Computed values

Within r2SCAN+rVV10, one Sc atom on free-standing monolayer 1H-MoSe2 with a vacancy of one Mo and all its six Se neighbours (remark: this method missed its lab check; includes a lasting relaxation of the sheet; the empty opening is metastable) is found to have a binding energy at the global-minimum site with respect to the free atom, positive if bound of 7.07 eV, a most favourable site energy per Sc atom relative to bulk Sc of -2.87 eV and an energy at the global minimum site vs. adatom on the pristine sheet of -5.07 eV.